Calculated properties

Formula & Space group & System & Functional & m*_DOS (electrons, G0W0) [mₑ] \\
\hline
ordered In0.5Ga1.5O3 & P-1, triclinic & start: r²SCAN, carriers: electrons & G0W0 from r²SCAN, with spin-orbit coupling where it matters, at 300 K & 0.25 \\